1. interstitial Na near the interface of SiO2 on Si3N4, 2.9 Å into the amorphous SiO2 from interface 2, bonded to 6 O at charge +1: HSE06 hybrid DFT (remark: one site in one model; shallow levels aren't counted) stable defect charge from VBM to CBM of amorphous Si₃N₄ 1 e